We ran DFT (PBEsol) on SiSn [Pm3̄m] and found that its density of states within about 0.2 eV of the Fermi level is 0.551 states/eV per atom and its mean Fermi velocity is 13.21 10⁵ m/s.
We ran DFT (PBEsol) on Pb2RuSnO6 [P4/mmm] and found that its density of states within about 0.2 eV of the Fermi level is 0.357 states/eV per atom, its spin polarisation near the Fermi level is 10.76 % and its largest spin moment on one atom is 0.789 μB.